Computed values

1. AlInN₂ [P3m1], +3% strain along the [0001] axis, no transverse cell relaxation: HSE06@PBE calculated bandgap energy 1.61 eV; vs expt.: Al0.5In0.5N (alloy, wurtzite, P63mc): optical gap 2.56 eV (film, sputtered on sapphire, degenerate n-type 10^20-10^21 cm-3, Burstein-Moss shifted)
2. BaLi₂O₇Ta₂ [I4/mmm], uniaxial strain ∥ [110]: -0.75%: r²SCAN mean strain normal to the load axis 0.315 %
3. Pb₂SeTe [P4/mmm], under 1.5 GPa: LDA G_VRH 33.45 GPa, polycrystalline Young's modulus (Hill) 84.51 GPa, C11 103.3 GPa, C12 66.71 GPa, C13 8.36 GPa, C33 161.5 GPa
4. GeSe, two-dimensional (2D) nanosheet, in the GeS lattice: PBEsol (remark: without LO-TO splitting) highest optical phonon frequency at Γ 222 1/cm
5. AlGaIn₂N₄ [P3m1], ordered, space group P3m1, 10% unlike pairs: GFN1-xTB (tight binding) energy measured from that of the P3m1 ordering with an unlike-pair fraction of 40% 9.923 meV/atom
6. Hg₂SSe [R3̄m]: PBE θD^el 159.4 K
7. TiTa2Nb2Ru5 [P4/mmm]: PBE calculated bandgap energy 0.00 eV
8. high tridymite (O₂Si), (101̄0) biaxial strain, ε∥ = +1.6%, ε⊥ = 0: PBE E_strained − E_unstrained 8.654 meV/atom, direction-averaged in-plane stress σip (positive for tension) 4.951 GPa
9. AlB2N3 [Cmc21], +0.8% biaxial strain in the (010) plane: PBE E_strained − E_unstrained 1.509 meV/atom, direction-averaged in-plane stress σip (positive for tension) 4.257 GPa
10. C₄HfSr [C2/m]: PET-OMat-S (machine-learned potential) formation energy from the elements -0.01 eV per atom
11. F₂Sn [P4₁2₁2], (110) biaxial strain, ε∥ = +2%, ε⊥ = 0: r²SCAN one-third of the trace of the high-frequency dielectric tensor 2.979, static refractive index n(0) averaged over directions 1.726
12. Ga2AlAs3 [P3m1], -1.6% biaxial strain in the (10-10) plane: PBE E_strained − E_unstrained 5.381 meV/atom, direction-averaged in-plane stress σip (positive for tension) -2.272 GPa
13. cubic O₄Ru, under 1 GPa: r2SCAN+rVV10 volume 13.5 A^3/atom
14. ZrSiTe [P4/nmm], -1% uniaxial strain along [110]: PBE+D3(BJ) minimum optical phonon frequency ω_min at the Γ point (imaginary modes negative) 87.84 1/cm
15. L10 MnPd [P4/mmm]: PBEsol (remark: not the ground state) mean density of states in a window of roughly ±0.2 eV centred on EF 0.359 states/eV per atom, mean Fermi velocity ⟨vF⟩ 6.422 10⁵ m/s, spin polarization near EF -30.35 %, highest spin moment of any atom 4.238 μ_B; vs expt.: MnPd (CuAuI type, P4/mmm): ordered moment 4.4 μB (for Mn, 298 K, neutron diffraction)
16. NiPdSi₂ [P2₁]: PET-OMat-S (machine-learned potential) B0 157 GPa